{"formula": "low-density amorphous InGaZnO₄ (4.75 g/cm³)", "case": "O atom (bonded to 1 In, 1 Ga and 1 Zn; 2.41 Å from the defect) at an O vacancy (charge +2; the missing O was bonded to 1 In and 2 Ga; nearest metals Ga at 1.9 Å, Ga at 2.0 Å, In at 2.4 Å, Ga at 3.3 Å and Ga at 3.5 Å)", "xc": "DFT-r2SCAN", "remark": "such values missed their lab check; a learned potential made the glass", "quadrupole coupling C_Q of ¹⁷O [MHz]": 4.21, "field-gradient asymmetry η": 0.19}